Calculated properties

RuFeRhGa (space group F-43m)
functional: GGA-PBEsol
net moment: 1.01 μB/atom

Sr6GeN2 (space group C2/m)
functional: GGA-PBEsol
volume: 30.6 Å³/atom

K3Ni2F7 (space group I4/mmm), O dopant on a F site (site 3 of 3), substituted fraction x = 1/14
functional: LDA+U
remark: not the ground state
theoretical widest gap near the Fermi level: 1.931 eV
theoretical gap between filled and empty levels: 0.067 eV

CsReCl6 (11-20) (space group R-3), slab thickness = 14.0 Å
functional: HSE
largest spin moment on one atom: 1.390 μB

ordered Hf0.125Zr0.125Ti0.75N (space group Fmmm)
functional: mBEEF
density of states within about 0.4 eV of the Fermi level: 0.399 states/eV per atom

MnRh6SiAs3 (space group P-6m2), neutral As antisite on the Rh site (4-fold site), 33-atom simulation cell, with respect to the elemental phases
functional: r2SCAN+rVV10
remark: doubtful: it includes the strain energy of another functional's geometry
defect formation energy: 3.25 eV

YMnGe, (001) film, about 14 Å thick (on the ordered crystal's own axes)
functional: HISS
theoretical band gap: 0.00 eV

Pd8Si (space group I4/mmm)
functional: GGA-PBEsol
volume: 14.3 Å³/atom

PtNi5 (space group P4/mmm)
functional: mBEEF
density of states within about 0.2 eV of the Fermi level: 1.135 states/eV per atom
spin polarisation near the Fermi level: -71.84 %
largest spin moment on one atom: 0.812 μB

Cu3AgZn2Zr2Se8 (space group C2)
functional: PET-OMat-S (machine-learned potential)
shear modulus (Hill average): 13.27 GPa
Young's modulus (Hill average): 36.88 GPa
highest zone-centre vibration of the computed cell: 260.7 cm⁻¹
energy of mixing from Cu2ZnZrSe4 and Ag2ZnZrSe4 in the Fmm2 structure: 3.019 meV/atom
Poisson's ratio (Hill average): 0.390
longitudinal speed of sound in a polycrystal: 3.721 km/s

Mg3Y3PtPd2 (space group P-62m)
functional: GGA-PBEsol
remark: without LO-TO splitting
top optical phonon: 293 cm-1

Pd3Se4 (001) (space group C2/m), slab thickness = 11.1 Å
functional: HSE
theoretical band gap: 0.00 eV

TaMo3S4Se4 (space group P1), As dopant on a Se site (site 3 of 4), substituted fraction x = 1/8
functional: r2SCAN+D3(BJ)
density of states within about 0.4 eV of the Fermi level: 0.409 states/eV per atom

Ca8PtIn2 (space group P-1)
functional: r2SCAN+SOC
density of states within about 0.4 eV of the Fermi level: 0.671 states/eV per atom

BeZnTe2 (space group Cm), Al dopant on a Zn site (site 2 of 2), substituted fraction x = 1/8
functional: HSE
theoretical widest gap near the Fermi level: 2.306 eV
theoretical gap between filled and empty levels: 0.000 eV

ZrCoSi (space group P4/nmm)
functional: GGA-PBEsol
elastic constant C33: 291.8 GPa
elastic constant C44: 103.0 GPa
Poisson's ratio (Hill average): 0.258
longitudinal speed of sound in a polycrystal: 6.803 km/s
transverse speed of sound in a polycrystal: 3.886 km/s
elastic Debye temperature: 525.7 K

NaBeP (100) (space group P4/nmm), slab thickness = 7.5 Å
functional: r2SCAN+D4
surface energy: 0.69 J/m2

FeBi2F8 (100) (space group C2/m), slab thickness = 9.3 Å
functional: HSE
surface energy: 0.76 J/m2

HfPd2Au (space group P4/mmm)
functional: HSE
density of states within about 0.4 eV of the Fermi level: 0.265 states/eV per atom

Fe13Ge3 (space group Pm-3m), Pd dopant on a Fe site (site 4 of 4), dopant: Pd, 3.85%
functional: r²SCAN
density of states within about 0.4 eV of the Fermi level: 0.619 states/eV per atom
spin polarisation near the Fermi level: -42.39 %
net spin moment of the cell: 64.05 μB
largest spin moment on one atom: 2.945 μB

Ru3Ge7 (space group Im-3m), neutral vacancy on the Ge sublattice (7-fold site), 40-site supercell
functional: HSE
density of states within about 0.4 eV of the Fermi level: 0.291 states/eV per atom

Ta4TiWMo10 (space group Cmmm)
functional: HSE
volume: 16.0 Å³/atom

Ca3TaN3 (001) (space group Cmcm), slab thickness = 7.6 Å
functional: BLYP
remark: doubtful: it includes the strain energy of another functional's geometry
surface energy: 0.75 J/m2

Rh7Co2 (space group P-31m)
functional: HSEsol
remark: not the ground state
density of states within about 0.4 eV of the Fermi level: 0.717 states/eV per atom
spin polarisation near the Fermi level: -18.18 %
largest spin moment on one atom: 2.427 μB

stannite Cu2ZnGeSe4 (space group I-42m), Sn substituting for Se, 1 in 16
functional: N12
theoretical gap between filled and empty levels: 0.000 eV

Y12Ni6Sn (space group Im-3), Ag dopant on a Ni site, substituted fraction x = 1/12
functional: r2SCAN+rVV10
density of states within about 0.4 eV of the Fermi level: 0.780 states/eV per atom

MgSO4 (space group I-4), (100) surface, 13.1 Å film
functional: r2SCAN+D3(BJ)
electron affinity: 2.98 eV

NbIr (space group Pmma), Cu dopant on a Nb site (site 2 of 2), substituted fraction x = 1/12
functional: AM05
density of states within about 0.4 eV of the Fermi level: 0.786 states/eV per atom

InGaPSb (space group Pmm2), (100) surface, 14.7 Å film
functional: GGA-PBEsol
theoretical band gap: 0.15 eV

Ag9Cu (space group P4/mmm)
functional: EAM (force field)
shear modulus (Hill average): 31.97 GPa
Young's modulus (Hill average): 87.38 GPa
elastic constant C11: 163.4 GPa
elastic constant C12: 65.53 GPa
elastic constant C13: 98.06 GPa
elastic constant C33: 131.7 GPa

Y3Se2 (space group P-3m1), Cl dopant on a Se site, substituted fraction x = 1/14
functional: SevenNet-0 (machine-learned potential)
substitution energy: 0.51 eV

ordered In0.2Ga0.8As (010) (space group Cm), slab thickness = 4.1 Å
functional: BEEF-vdW
ionization energy: 5.41 eV